1. Cs2CuVO4 in Cmc21: PBE+U net magnetization 0.00 μB/atom
2. Zr2MnPt9 in P4/mmm, tetragonal: AM05 net magnetization 0.37 μB/atom
3. PtRhNi in P3m1, trigonal: N12 net magnetization 0.50 μB/atom
4. MnPd2In in Fm-3m, cubic, (001) in-plane biaxial strain of +3%: hybrid DFT (HSE06) net magnetization 1.18 μB/atom